{"formula": "orthorhombic Bi2CdCa2", "sg": "Cmc2_1", "xc": "DFT (PBEsol)", "volume [Å³ per atom]": 30.0}